{"compound": "Mn2ZrWO8", "space_group": "Cmmm", "method": "GAM", "remark": "not the ground state", "theoretical energy band gap [eV]": 0.00}